Task: estimate the MACE-MPA-0 (machine-learned potential) result for Al2Ti3V3C4 (P3m1) (+0.75% shear strain between [0001] and [1-100]).
Answer: energy relative to the unstrained structure 0.265 meV atom⁻¹ and shear component of the stress tensor 0.955 GPa

Task: estimate the PET-OMAD-S (machine-learned potential) result for Pd2GeSi (P21) (+0.8% biaxial strain in the (001) plane).
Answer: energy relative to the unstrained structure 0.754 meV atom⁻¹ and average of the two in-plane principal stresses (tension taken as positive) 1.099 GPa

Q: What does PBE+D3(BJ) give for In3Ga5Te3Se5 (P3m1) (-3% biaxial strain in the (0001) plane)?
A: The energy relative to the unstrained structure is 14.76 meV atom⁻¹ and the average of the two in-plane principal stresses (tension taken as positive) is -2.877 GPa.

Q: What does GFN1-xTB (tight binding) give for Si2GeSn (P3m1) (+3% uniaxial strain along [11-20], other dimensions held)?
A: The energy relative to the unstrained structure is 7.083 meV atom⁻¹ and the axial stress under uniaxial loading (tensile positive) is 2.983 GPa.

Q: What does MACE-MPA-0+D3(BJ) (machine-learned potential) give for NbS2Cl2 (C2/m) (-1.2% uniaxial strain along [001])?
A: The energy relative to the unstrained structure is 0.427 meV atom⁻¹ and the axial stress under uniaxial loading (tensile positive) is -0.537 GPa.

Task: estimate the PET-OMAD-S (machine-learned potential) result for Nb6PtPd (P4/mmm) (+0.5% biaxial strain in the (110) plane).
Answer: energy relative to the unstrained structure 0.561 meV atom⁻¹ and average of the two in-plane principal stresses (tension taken as positive) 1.097 GPa

Task: estimate the PET-OMat-S (machine-learned potential) result for zinc metasilicate (Imm2) (+1% biaxial strain in the (010) plane).
Answer: energy relative to the unstrained structure 2.767 meV atom⁻¹ and average of the two in-plane principal stresses (tension taken as positive) 4.776 GPa

Task: estimate the PET-OMAD-S (machine-learned potential) result for CdCa3O4 (Cmmm) (-1.5% uniaxial strain along [100]).
Answer: energy relative to the unstrained structure 1.530 meV atom⁻¹ and axial stress under uniaxial loading (tensile positive) -2.490 GPa

Q: What does r²SCAN+rVV10 give for GeBi2Te4 (R3m) (+3% biaxial strain in the (0001) plane)?
A: The energy relative to the unstrained structure is 12.23 meV atom⁻¹ and the average of the two in-plane principal stresses (tension taken as positive) is 1.942 GPa.

Task: estimate the DFT-PBE result for YLuSi2O7 (C2) (+1.5% uniaxial strain along [010]).
Answer: energy relative to the unstrained structure 1.045 meV atom⁻¹ and axial stress under uniaxial loading (tensile positive) 1.728 GPa

Task: estimate the PET-MAD-S 1.6 (machine-learned potential) result for silica (P1) (-1% biaxial strain in the (001) plane).
Answer: energy relative to the unstrained structure 0.978 meV atom⁻¹ and average of the two in-plane principal stresses (tension taken as positive) -0.881 GPa

Q: What does CHGNet 0.3.0 (machine-learned potential) give for PZT 50/50 (P4mm) (+0.5% uniaxial strain along [110])?
A: The energy relative to the unstrained structure is 0.111 meV atom⁻¹ and the axial stress under uniaxial loading (tensile positive) is 0.523 GPa.